DFT results

## Co(0001) with 4.8×10¹⁴ cm⁻² F adsorbed on the terrace, etch step *CoF + *F → CoF2(g) (the Co is an adatom, and takes F from the terrace), 0.84 nm^2 surface supercell
RPBE//r2SCAN+rVV10 results
remark: not checked against measurements; the initial surface has a lower form; the open-shell product is less sure
reaction energy with the separated products as the final state: 1.58 eV

## Ru(0001) (clean surface), (cyclopentadienyl)tris(dimethylamido)hafnium adsorbed on a full inhibitor layer of diethyl sulfide (bound by Et2S → C2H5S* + C2H5*; 2.5 per nm²), simulation cell cross-section 1.57 nm²
optB88-vdW//r2SCAN+rVV10 results
remark: not checked against measurements
E_ads of the molecule (negative = bound): -1.10 eV

## gaseous HfH2F2, name: difluorodihydridohafnium
binary-encounter-Bethe (BEB) theory on Hartree-Fock orbitals with an ωB97M-V threshold results
remark: not checked against measurements; Hartree-Fock's electronic state may differ from DFT's
σ_ion (total, electron impact, 100 eV): 6.29 Å²
σ_ion (total, electron impact, 200 eV): 5.42 Å²
σ_ion (total, electron impact, 500 eV): 3.43 Å²
σ_ion (total, electron impact, 1000 eV): 2.15 Å²

## sphalerite-structure GaN:La (4.17 at.% of cations), 0 GPa, Ga46La2N48 quasirandom supercell, single configuration
HSE06 on r2SCAN+rVV10 geometries results
remark: this method missed its lab check
theoretical band gap (counting any defect levels): 2.99 eV